Simulation summary

H_N in monoclinic Al7BN8 (Cm, #8) (ordered alloy, lattice site 2a, coordination shell B ×1, Al ×3 at avg. 1.83 Å) was studied in r2SCAN, where its distance from the H atom to its nearest neighbour, B (charge 0) equals 1.21 Å, its displacement of the H atom from the lattice site (charge 0) equals 0.73 Å, its distance from the H atom to its nearest neighbour, B (charge -1) equals 1.21 Å, its displacement of the H atom from the lattice site (charge -1) equals 0.75 Å, its distance from the H atom to its nearest neighbour, B (charge -2) equals 1.21 Å and its displacement of the H atom from the lattice site (charge -2) equals 0.78 Å.
H_P in zinc-blende BP (F-43m, #216) was studied in HSE06, where its distance from the H atom to its nearest neighbour, B (charge +2) equals 1.26 Å, its displacement of the H atom from the lattice site (charge +2) equals 0.73 Å, its distance from the H atom to its nearest neighbour, B (charge +1) equals 1.22 Å, its displacement of the H atom from the lattice site (charge +1) equals 0.75 Å, its distance from the H atom to its nearest neighbour, B (charge 0) equals 1.19 Å and its displacement of the H atom from the lattice site (charge 0) equals 0.88 Å.